crystal; space group; theory; remark; formation enthalpy [eV atom⁻¹]
MnIrCoPb; F-43m; hybrid DFT (HSE06); -; -0.11
NaGeBi; P6₃mc; DFT (r2SCAN); -; -0.15
Mg₂SiGe₂; R3m; PET-OMAD-S (machine-learned potential); -; 0.28
Ru₂ZrN; P4/nmm; vdW-DF2; -; -0.66
Ir₂U; Fd3̄m; DFT (LDA); doubtful: it includes the strain energy of another functional's geometry; -0.43
SnHfS₂Se₂; Cm; rVV10; -; -0.89
YSc2Al2N5; R3m; DFT (PBEsol); -; -1.62
NbSbO₅; P4/nmm; DFT (LDA); doubtful: it includes the strain energy of another functional's geometry; -2.04